According to DFT (r2SCAN), V_O–H complex near the a-HfO2/a-InGaZn4O7 interface (within non-crystalline InGaZn4O7, 0.6 Å from interface no. 1) (remark: one site in one model; a nearby site is lower; a lower state of another sort isn't counted; includes a wider rearrangement of the stack; a lower structure may be missing; the passivant doesn't stay bonded at the defect; binding against interstitial H probably comes from the glass's unlike sites, not an attraction; its depth differs with its charge; not checked against measurements) has a binding energy (positive if bound) relative to interstitial H 5.8 Å into the amorphous InGaZn4O7, Fermi level at mid-gap of amorphous InGaZn4O7 of 1.49 eV.